DFT results

| compound | space group | functional | resistivity–mean free path product along the worst axis [×10⁻¹⁶ Ω m²] |
|---|---|---|---|
| Sr<sub>2</sub>AuAl<sub>3</sub> | Fmmm, orthorhombic | r²SCAN | 28.3 |